Calculated properties

ωB97X-D3(BJ) run on gaseous GeCl3(OH)⁻, doublet, anion of: trichloro(hydroxy)germane finished: shortest centre–ligand Ge–Cl bond distance = 2.232 angstrom, longest centre–ligand distance r_max(Ge–Cl) = 2.409 angstrom, Ge–O interatomic distance = 1.796 angstrom, smallest ∠(Cl–Ge–Cl) = 100 degrees, maximum bond angle θ(Cl-Ge-Cl) = 154 degrees, smallest angle between Ge–Cl and Ge–O bonds at the same Ge atom = 93 degrees
ωB97X-D3(BJ) run on gaseous GeCl2(NH2)⁻, singlet, anion of: amidodichlorogermanium finished: shortest centre–ligand Ge–Cl bond distance = 2.310 angstrom, longest centre–ligand distance r_max(Ge–Cl) = 2.369 angstrom, Ge–N interatomic distance = 1.898 angstrom, Cl-Ge-Cl bond angle = 97 degrees, smallest angle between Ge–Cl and Ge–N bonds at the same Ge atom = 93 degrees, max. bond angle Cl-Ge-N = 98 degrees
PBE0-D3(BJ) run on gaseous GeCl3(OCH2CF3) finished: shortest Ge-Cl bond in the coordination sphere of the central atom = 2.109 angstrom, longest Ge-Cl bond length, centre to ligand = 2.120 angstrom, coordination bond length Ge-O, central atom to ligand = 1.751 angstrom, intrinsic atomic orbital (IAO) charge of the central Ge atom = 1.19 e, Bader partial charge on the Ge centre = 2.13 e